DFT results

Ag2CoSiTe4 (I-4) / PET-OMat-S (machine-learned potential) (remark: not the ground state) / B0 45 GPa
perovskite KO3Ta / B3LYP / B0 201 GPa; vs measured: bulk modulus 235 GPa (cubic perovskite, adiabatic)
BeN2Pb (I-42d), at the lattice parameters of BeGeN2 / r²SCAN / B0 373 GPa
InNiPd2 (P4/mmm), at the lattice parameters of Pd2AuIn / r²SCAN (remark: doubtful: the run may have ended in a false, metastable or unconverged electronic or spin state) / B0 77 GPa
Sc2OsNi (P4/mmm) / GGA-PBEsol / B0 144 GPa
Al5Sb4As (R-3m) / r²SCAN / B0 70 GPa
Be4Te5Zn (I-4m2) / GGA-PBEsol / B0 58 GPa
Mo5Nb (P-3m1) / PET-OMAD-S (machine-learned potential) / B0 242 GPa
AuO6SbSr2 (C2/m) / MACE-MPA-0 (machine-learned potential) / B0 91 GPa
Sn2PbCdTe4 (Cmmm) / GGA-PBEsol / B0 49 GPa
AgAu2Bi2In (P-4m2) / SevenNet-0 (machine-learned potential) / B0 55 GPa
Al5PSb4 (I-4), external pressure of 3 GPa / PET-OMAD-S (machine-learned potential) / B0 68 GPa
CuLiO4Sr2 (P4/mmm) / N12 / B0 102 GPa
MgSn5Te6 (C2/m) / MACE-MPA-0 (machine-learned potential) / B0 36 GPa
Mn5Rh (P4/mmm) / r²SCAN / B0 95 GPa
PtSe2 (R-3m) / DFT-LDA / B0 55 GPa